Computed values

r2SCAN+rVV10 with HSE06 band edges gives Fm-3m PbSe(100) on I-42d CuPN2(101) (remark: this method missed its lab check) a conduction band offset of the film with respect to the substrate of -1.62 eV. r2SCAN+rVV10 with HSE06 band edges gives the Bi₂Se₃O₁₀(100)/PbS(111) heterojunction (remark: this method missed its lab check) a conduction band offset of the film with respect to the substrate of -0.25 eV. r2SCAN+rVV10 with HSE06 band edges gives the Ba₂CaWO₆(001)/Pb₂ZrTiO₆(110) [perovskite (100)] heterojunction (remark: this method missed its lab check) a conduction band offset of the film with respect to the substrate of 0.01 eV. r2SCAN+rVV10 with HSE06 band edges gives Fm-3m PbSe(110) on R-3m TlBiS2(10-14) a conduction band offset of the film with respect to the substrate of -0.01 eV. r2SCAN+rVV10 with HSE06 band edges gives the Bi₂GeO₅(100)/La₃TaO₇(100) heterojunction (remark: this method missed its lab check) a conduction band offset of the film with respect to the substrate of -1.43 eV. r2SCAN+rVV10 with HSE06 band edges gives the Bi₂SiO₅(100)/GaAs(110) heterojunction (remark: this method missed its lab check) a conduction band offset of the film with respect to the substrate of -0.07 eV. r2SCAN+rVV10 with HSE06 band edges predicts that the GeS(001)/Bi₄Ge₃O₁₂(100) heterojunction (remark: this method missed its lab check) has a conduction band offset of the film with respect to the substrate of 0.10 eV. r2SCAN+rVV10 with HSE06 band edges gives the CuAlSe₂(110)/SiGe(110) heterojunction (remark: not checked against measurements) a conduction band offset of the film with respect to the substrate of 0.17 eV.